First-principles data

AlInO3 (space group P6_3/mmc) was studied in r2SCAN for the defects, against the other code's G0W0 band edges, where its p-type pinning level above the G0W0 valence band edge equals 1.36 eV and its n-type doping limit below the G0W0 CBM equals -0.54 eV.

alpha-germanium(II) telluride (01-12) (space group R3m) was studied in r²SCAN, where its specific surface energy equals 0.22 J m-2.

CaCdO2 (space group I41/amd) was studied in r²SCAN, where its volume per atom equals 13.3 Å³/atom.

The (012) surface of NiCu2ZnSb2 (space group I212121) was studied in r²SCAN (remark: on (012), next to Cu and Ni), where its DFT-r2SCAN reaction barrier for H2 dissociation starting from the free molecule and clean surface equals 0.07 eV, its r2SCAN E_act for H2_ads dissociation equals 0.18 eV and its r2SCAN TS energy for H2 dissociation relative to the gas-phase molecule and clean surface equals 0.07 eV.

Au (gold) (space group R-3m) was studied in r2SCAN+rVV10, where its net magnetization equals 0.00 μB per atom.

Within HSE06, Sr2GeO4 (strontium orthogermanate) (space group Pnma) is found to have a computed minimum direct band gap of 5.55 eV.

CsCuMo2O8 (space group P-3) was studied in r2SCAN+U (remark: the magnetic order is undecided), where its net magnetization equals 0.17 μB per atom.

Within r²SCAN, F3H2NZn2 (101) (space group Pmmn) is found to have a specific surface energy of 0.30 J m-2.

Within HSE06, Li2S8V7 (space group P-3m1) is found to have a computed minimum direct band gap of 2.81 eV.

S3SbTl3 (31-42) (space group R3m) was studied in r2SCAN+rVV10, where its specific surface energy equals 0.34 J m-2.

B3Ba7BrO13Si (space group P6_3mc) was studied in r2SCAN+rVV10, where its crystallographic density D_x equals 5.31 g/cm3, its energy relative to competing phases equals 46 meV per atom and its cohesive energy (E_coh) equals 6.20 eV atom⁻¹.

Within r²SCAN, BFe3Zn2 (110) (space group P4_132) is found to have a specific surface energy of 2.03 J m-2.

Cl8Na7Tl (space group R-3m) was studied in r2SCAN+rVV10, where its bulk modulus equals 29 GPa.

Ge6Ir7Mg4 (space group Im-3m) was studied in r²SCAN, where its Wulff-shape surface energy Σγ_hkl A_hkl/ΣA_hkl equals 1.59 J m-2, its equilibrium morphology flatness equals 1, its equilibrium crystal shape (ECS) elongation equals 1, its particle sphericity from the Wulff construction equals 0.97 and its formation energy of a 5 nm nanoparticle equals -0.295 eV atom⁻¹.

Within r2SCAN+D4, ClSbSe (space group P321) is found to have a computed band-gap energy of 1.42 eV.

MgBe2S3 (space group Cmc21) was studied in HSE06, where its volume per atom equals 16.7 Å³/atom.